Computed values

## bare Ir(111), ordered monolayer of the amine C10H6F17N (R-NH2 → RNH2*, R = 1H,1H,2H,2H-perfluorodecyl), 2.62 molecules per nm², 1 per cell
rev-vdW-DF2 results
remark: not checked against measurements; a thicker slab probably binds a little more strongly
monolayer formation energy per molecule from the uncoated substrate and the vapor (negative values favorable): -2.02 eV
areal reaction energy ΔE/A (uncoated surface and gas as reference, ΔE < 0 favorable): -5.3 eV/nm²

## Nb monomer at a close-packed step on Ta(110)
transition-state theory on RPBE with PBEsol's prefactor results
remark: the same calculation in r2SCAN+rVV10 missed its lab check on barriers
edge-diffusion jump rate per path along the base of the step at 25 °C: 37000 s⁻¹
edge-diffusion jump rate per path along the base of the step at 100 °C: 1.4e+06 s⁻¹
edge-diffusion jump rate per path along the base of the step at 250 °C: 8.5e+07 s⁻¹
edge-diffusion jump rate per path along the base of the step at 400 °C: 8.4e+08 s⁻¹

## amorphous In-Ga-Zn oxide (In:Ga:Zn = 1:2:1), Zn atom (bonded to 4 O and 1 H; to 4 O without the defect; 1.99 Å from the defect) at an O vacancy holding one H (charge +1; as H on metal; the missing O was bonded to 2 Ga and 1 Zn; nearest metals Ga at 1.7 Å, Zn at 2.2 Å, Ga at 2.9 Å, Ga at 3.0 Å and Zn at 3.3 Å)
LAK on r²SCAN geometries results
remark: such values missed their lab check; a learned potential made the glass; includes a lasting rearrangement of the glass
electric quadrupole interaction constant C_Q(⁶⁷Zn): -26.5 MHz

## layered hexagonal (held flat) AlN with Mg on 16.7% of the cation sites and Hf on 16.7% of the cation sites, clamped to the wurtzite phase's (0001) plane at -2% biaxial strain, one quasi-random Al32Mg8Hf8N48 cell
r²SCAN+rVV10 results
volume per cation site: 20.15 Å^3
c/a ratio: 1.459
in-plane film stress, averaged over the two in-plane directions (tensile > 0): -39.3 GPa

## a-GaZnO (Ga:Zn = 1:1), O atom (bonded to 2 Ga and 2 Zn; 3.50 Å from the defect) at an O vacancy holding two H (charge +2; as one H on metal and a hydroxyl; the missing O was bonded to 2 Ga and 1 Zn; nearest metals Ga at 1.7 Å, Ga at 1.9 Å, Zn at 2.3 Å, Zn at 2.7 Å and Ga at 3.4 Å)
LAK on r²SCAN geometries results
remark: such values missed their lab check; a learned potential made the glass
C_Q (e²qQ/h) of ¹⁷O: -2.86 MHz

## magnesia, nearest-neighbor V_Mg–Ga_Mg pair, charge +1, spin 1, about C2v symmetry, nucleus: Mg with 6 O at 2.06 to 2.14 Å, 2.14 Å from the atom with the most spin, mean of 4 alike
r²SCAN on HSE06 geometries results
remark: the isotropic part lacks core polarization
²⁵Mg Fermi contact term a_iso: 1.02 MHz
b(²⁵Mg) = (A∥ − a)/2: -0.07 MHz

## clean Si(001)-2×1, strained by +1.5% in its plane, neutral P atom on Si's site, simulation box cross-sectional area: 2.44 nm2
r²SCAN+rVV10 results
remark: the reference's carrier lies at the surface, so it depends on that one's depth
mean length of the P atom's bonds to the host (in the sixth atomic layer): 2.36 Å
mean length of the P atom's bonds to the host (in the ninth atomic layer): 2.36 Å

## Ni (Fm-3m)
DFT (PBEsol) results
bulk density of states at the Fermi energy: 1.67 states/(eV atom)